{"formula": "α-cristobalite SiO₂(101) slab bearing 4.9 single silanols (≡Si-OH) per square nanometer of surface", "case": "band of the bend of OH bonded to Si (2 modes per cell) at the reacting site after the step O-MoCl4* + H2O → O-MoCl3(OH)* + HCl (earlier: MoCl5 binds at O-H and loses Cl as HCl), 1.6 nm² cell", "xc": "r2SCAN+rVV10", "remark": "not checked against measurements; the product may have lower forms", "infrared intensity (per cell, field normal to the surface) [km/mol]": 180}
{"formula": "gas-phase dissociative ionization e⁻ + nPrOH → C2H5 + CH2OH⁺ + 2 e⁻", "case": "parent molecule: 1-propanol", "xc": "CCSD(T)//ωB97X-D3(BJ)", "thermochemical threshold energy at 0 K [eV]": 11.14}
{"formula": "adatom of H on free-standing monolayer WS2 (2H) under 4% biaxial tension", "xc": "rev-vdW-DF2", "most stable charge with Fermi level in mid gap [e]": 1}
{"formula": "the reaction Sc(Me-amd)3(g) + 3 Al(C2H5)3(g) → Al3Sc(s) + 3 CH3CHNCH3(g) + 9 C2H4(g) + 3 HCN(g) + 6 H2(g)", "case": "Me-amd: N,N'-dimethylacetamidinate", "xc": "r2SCAN+rVV10//rev-vdW-DF2", "remark": "this method missed its lab check, putting depositions too far uphill", "electronic reaction energy [eV]": 17.81, "reaction free energy with each gas at 1 bar (200 °C) [eV]": 4.91, "reaction free energy with each gas at 1 bar (300 °C) [eV]": 2.64, "reaction free energy with each gas at 1 bar (400 °C) [eV]": 0.39}
{"formula": "bare Cu(111) surface", "case": "ordered monolayer of the phosphonic acid C4H11O3P (R-PO(OH)2 → RPO3H* + ½ H2, R = butyl), 4.55 molecules per nm², 1 per cell", "xc": "optB88-vdW on rev-vdW-DF2 geometries", "remark": "this kind of calculation missed its lab check; such changes were mostly too negative; noisy by about 0.05 eV", "change in work function on coating [eV]": -1.12}
{"formula": "intermediate in the aqueous cleavage of the Si-N bond of Si(NHSiH3)(OSiH3)(OH)-NHSiH3 (a cluster model of silicon oxynitride) by H3PO4", "case": "3 further explicit waters, etchant at 1 mol/L, associative path; at this point: adduct", "xc": "B3LYP-D4/C-PCM", "Si-N distance (bond to the leaving group) [Å]": 2.010}
{"formula": "AlCl3 adsorbed on a free monolayer of MoSe2", "case": "coverage 0.66 per nm², intact", "xc": "RPBE-D3//r2SCAN+rVV10", "remark": "not checked against measurements", "adsorption energy (against half a free Al2Cl6 molecule) [eV]": -0.28}
{"formula": "substrate-free SnO₂ film (tetragonal rutile, P42/mnm) with (110) orientation and 4 layers of cations", "case": "2×1 cell, with 2 HCl taken up on each face per 43 Å² cell", "xc": "r2SCAN+rVV10", "remark": "not checked against measurements", "effective coordination number in cation layer 1 (counted from the surface, mean of both faces)": 5.9, "effective coordination number in cation layer 2 (counted from the surface, mean of both faces)": 6.0}
{"formula": "rock-salt ZrN", "sg": "Fm-3m", "case": "S on N's site next to a vacancy of N, in the lowest form on its migration path", "xc": "RPBE", "remark": "a rival form or path lies close; not checked against measurements", "lowest principal value of the elastic dipole (positive if it expands the crystal) [eV]": 16.8, "middle principal value of the elastic dipole (positive if it expands the crystal) [eV]": 17.5, "highest principal value of the elastic dipole (positive if it expands the crystal) [eV]": 18.8}
{"formula": "3-layer stack of MoSi2N4 in AbBcBbA CaAbAaC AcCbCcA stacking", "case": "sites lettered from the bottom, anions in capitals", "xc": "optB86b-vdW", "remark": "not checked against measurements", "spacing between the facing atomic planes of layers 1 and 2 (from the bottom) [Å]": 2.987, "spacing between the facing atomic planes of layers 2 and 3 (from the bottom) [Å]": 2.887}
{"formula": "gas-phase reaction AlMe2Cl(OMe2) → AlMe2Cl + Me2O", "xc": "PBE0-D3(BJ)", "remark": "this method missed its lab check", "bond dissociation enthalpy at 298 K [kJ/mol]": 95.2, "reaction entropy at 298 K and 1 bar [J/(mol K)]": 170}
{"formula": "Hf substituting for one Rh atom at a depth of 5.2 Å in Rh(110)", "xc": "RPBE on rescaled rev-vdW-DF2 geometries", "remark": "the same calculation in rev-vdW-DF2 missed its lab check on pure metals", "substitution energy (Hf taken from solid Hf, Rh returned to solid Rh) [eV]": -2.45}
{"formula": "the gas-phase reaction AgI → Ag + I", "xc": "a collision-limit estimate on ωB97M(2)//PBE0-D3(BJ)", "remark": "not checked against measurements", "log10 of an upper bound on the high-pressure rate constant in s⁻¹ (200 °C)": -11.8, "log10 of an upper bound on the high-pressure rate constant in s⁻¹ (300 °C)": -7.3, "log10 of an upper bound on the high-pressure rate constant in s⁻¹ (400 °C)": -4.1}
{"formula": "reaction Ru(CH3C(O)CHC(CH2)O)(acac)2* → Ru(acac)2* + CH3C(O)CHC(CH2)O* on Ru(0001)", "case": "acac: acetylacetonate", "xc": "rev-vdW-DF2", "remark": "close to its periodic image, so may depend on the cell's size; the barrier may be too low, as DFT didn't follow the whole path", "Ru-O distance in the transition state (breaking bond) [Å]": 2.77, "magnitude of the transition state's imaginary frequency (rigid slab) [cm-1]": 55, "net Bader charge on the adsorbate in the transition state [e]": -2.06, "zero-point correction to the forward barrier [eV]": -0.02}
{"formula": "dissociative electron capture by gaseous SiF₂(NH₂) to give SiF(NH₂)⁻ and atomic fluorine", "xc": "CCSD(T)//ωB97X-D3(BJ)", "remark": "not checked against measurements", "thermochemical threshold energy at 0 K [eV]": 4.85}
{"formula": "Si(100)-(2×1):H with one H on each dimer atom", "case": "etch step (*Si)2(*SiH)SiH + HF(g) → (*Si)2SiHF + *SiH2 (HF breaking the Si-Si dimer bond), 1.18 nm² cell", "xc": "RPBE//r2SCAN+rVV10", "remark": "r2SCAN+rVV10 missed its lab check on barriers", "activation barrier (from the adsorbed state) [eV]": 1.50, "transition-state energy (relative to the separated reactants) [eV]": 1.54, "reverse barrier [eV]": 2.30, "overall barrier (largest rise from any state to a later one) [eV]": 1.54}
{"formula": "a-InGaZnO₄ (cooling rate 270 K/ps)", "case": "Zn atom (neighbours O at 1.94, 1.97, 1.99 and 2.04 Å; nearest metal Ga at 2.80 Å; 5.52 Å from the defect) at an O vacancy holding one H (charge 0; as H on metal; the missing O was bonded to 1 In, 1 Ga and 2 Zn; nearest metals Ga at 1.9 Å, Zn at 2.4 Å, Zn at 2.5 Å, In at 2.9 Å and Ga at 3.4 Å)", "xc": "r2SCAN", "remark": "not checked against measurements; a learned potential made the glass; the isotropic part lacks core polarization; this form is never the stable one in HSE06", "isotropic ⁶⁷Zn hyperfine coupling [MHz]": -5.7, "principal ⁶⁷Zn hyperfine value (smallest in size) [MHz]": -1.4, "principal ⁶⁷Zn hyperfine value (middle in size) [MHz]": -7.4, "principal ⁶⁷Zn hyperfine value (largest in size) [MHz]": -8.2}
{"formula": "titanium-doped R3m InGaZnO₄ with a dopant concentration of 1.4×10²¹ cm⁻³ (11.1% of the zinc sites)", "case": "crystal with Ga and Zn in separate layers, periodic array of neutral dopants, at the undoped r2SCAN lattice, no spin-orbit coupling", "xc": "HSE06 on r2SCAN geometries", "remark": "not checked against measurements", "mean energy of the second-lowest majority-spin Ti d level in the conduction band (above the valence band edge) [eV]": 6.23, "bottom of the second-lowest majority-spin Ti d level in the conduction band (above the valence band edge) [eV]": 6.17, "top of the second-lowest majority-spin Ti d level in the conduction band (above the valence band edge) [eV]": 6.35, "filling of the second-lowest majority-spin Ti d level in the conduction band [%]": 0.0, "share on Ti of the second-lowest majority-spin Ti d level in the conduction band [%]": 70}
{"formula": "polar o-phase HfO₂ with Zr on 25% of cation sites, the dopants occupying neighbouring cation planes one after another, perpendicular to the Pca2_1 c axis", "case": "stress-free, Hf24Zr8O64 cell", "xc": "r2SCAN+rVV10", "volume per cation site [Å³]": 33.30, "mean polar displacement of the anions from their fluorite sites [Å]": 0.287}
{"formula": "gas-phase electron collision with CH₂=NH that yields a singly charged atomic hydrogen cation, neutral HCNH and 2 free electrons", "case": "parent molecule: methanimine", "xc": "B2GP-PLYP-D3(BJ)//ωB97X-D3(BJ)", "remark": "this method's mean absolute error is over its lab check's limit", "thermochemical threshold energy at 0 K [eV]": 17.54}
{"formula": "reaction SiH₂F₂* → SiH₂F* + F* on Ru/Si-terminated CsCl-type RuSi(110)", "xc": "optB88-vdW//rev-vdW-DF2", "remark": "not checked against measurements", "reaction energy (each species adsorbed separately) [eV]": 0.56}
{"formula": "hydroxylated monoclinic ZrO2(-111), with 4.5 bridging OH per nm²", "case": "reaction SiMe3(NMe2) → SiMe3* + NMe2* (SiMe3(NMe2) = (dimethylamino)trimethylsilane), 1.33 nm² cell, gas at 10 Pa", "xc": "transition-state theory on ωB97M-V//r2SCAN+rVV10", "remark": "r2SCAN+rVV10 missed its lab check on sticking probabilities; includes a rearrangement of the surface; the product can fall back, so it assumes a further step that takes 1 s; the saddle may be that of another motion; with estimated vibrations", "log10 of the net rate per site in s⁻¹, ignoring competing reactions (150 °C)": -6.4, "log10 of the net rate per site in s⁻¹, ignoring competing reactions (250 °C)": -8.1, "log10 of the net rate per site in s⁻¹, ignoring competing reactions (350 °C)": -9.4, "log10 of the net rate per site in s⁻¹, ignoring competing reactions (450 °C)": -10.3}
{"formula": "otherwise clean GaN(10-10) surface", "case": "reaction In(CH3)2* → InCH3* + CH3* (decomposition of an adsorbed fragment; the group's CH3 moves to a surface Ga atom that is three or more bonds from its site, and its In atom bonds to a surface N atom that is two bonds from its site) at two bonded surface atoms (Ga-H and N-In(CH3)2), 1.32 nm² cell", "xc": "transition-state theory on HSE06-D3(BJ)//r2SCAN+rVV10", "remark": "r2SCAN+rVV10 missed its lab check on barriers; the surface rearranged as it relaxed", "log10 of the rate constant of crossing the barrier in s⁻¹ (700 °C)": 11.6, "log10 of the rate constant of crossing the barrier in s⁻¹ (900 °C)": 11.7, "log10 of the rate constant of crossing the barrier in s⁻¹ (1100 °C)": 11.8}
{"formula": "the gas-phase dissociative ionization e⁻ + GeCl(NMe2) → Ge(NMe2) + Cl⁺ + 2 e⁻", "xc": "PBE0-D3(BJ)//ωB97X-D3(BJ)", "remark": "not checked against measurements", "thermochemical threshold energy at 0 K [eV]": 17.16}